Computed values

crystal  space group  system  functional  remark  result
SrSbS2I  P21/m  -  DFT-r2SCAN  -  electron effective mass m* 0.35 m0
Al1 Pd1 Pt2  P4/mbm  substitutional Co impurity at the Pt site (Co$_\text{Pt}$), 1 out of 16  BEEF-vdW  doubtful: it includes the strain energy of another functional's geometry  ΔE$_{sub}$ 0.67 eV
V2SnO6  P-31m  neutral Li interstitial, 27-atom cell  DFT-HSE06  -  density of electronic states g(E) within roughly 0.4 eV on either side of the Fermi level 0.115 states/eV per atom; spin polarization near the Fermi level 99.89 %; net spin magnetic moment per cell 7 μ_B; largest atomic spin magnetic moment 0.977 μ_B
CaV2O6  C2/c  (001) surface, 11.1 Å film  WC  -  ionization potential (IP) 6.72 eV
Cr2 Sc1 W3  Cm  -  DFT-HSE06  -  enthalpy of formation 0.52 eV/atom
orthorhombic PdSi  -  substitutional Mg impurity at the Pd site (Mg$_\text{Pd}$), 1 out of 16  DFT-r2SCAN  -  ΔE$_{sub}$ 1.80 eV
O7 Sn2 Zn3  Cmc2$_{1}$  substitutional Cd impurity at the Zn site (Cd$_\text{Zn}$) (site 2 of 2), 1 out of 12  PET-MAD-S 1.6+D3(BJ) (machine-learned potential)  -  ΔE$_{sub}$ 0.77 eV
Sn1 Ti2  P6$_{3}$/mmc  substitutional Bi impurity at the Sn site (Bi$_\text{Sn}$), 1 out of 12  optB88-vdW  doubtful: the average over energy may be far from the value at the Fermi level itself, and can even change the other way  density of electronic states g(E) within roughly 0.4 eV on either side of the Fermi level 0.977 states/eV per atom
H6 Mn1 Na1 Rb2(11-20) surface  P-3m1  film 8.9 angstroms in thickness  DFT-HSE06  -  surface energy σ 0.26 J/m²
In19 Mg4 Pb1 Zr8  Cm  -  r2SCAN+SOC  -  density of electronic states g(E) within roughly 0.4 eV on either side of the Fermi level 0.428 states/eV per atom
In8 N1 P7  P3m1  -  DFT-PBEsol  -  volume per atom 23.8 Å³ per atom
Al3 O6 Y1  -  (100) slab, slab thickness of about 10 Å, indexed in the ordered cell, Al atoms nearest the surface replaced with Sc  HISS  -  calculated bandgap 2.62 eV
In5GaF8  I-4  neutral In vacancy (8-fold site), 28-atom cell  DFT-HSE06  -  calculated maximum gap around the Fermi energy 1.395 eV; calculated energy separation between the highest filled and lowest empty states 0.000 eV
Co1 Ge1 Li1 Zr1  F-43m  neutral Ge on the Li site (Ge$_\text{Li}$), 32-atom cell, μ$_{i}$ = μ$_{i}$(pure element)  MACE-MPA-0+D3(BJ) (machine-learned potential)  -  E$_{form}$ 2.61 eV
Al1 In3 Pt4 Ta4  P-43m  -  DFT-r2SCAN  -  polycrystalline transverse sound velocity 2.413 km/s; Debye temperature (elastic) 297.9 K
F7 H1 K2 Ti1  P2$_{1}$/m  substitutional vanadium impurity at the Ti site, 1 out of 4  DFT-HSE06  -  ΔE$_{sub}$ 2.33 eV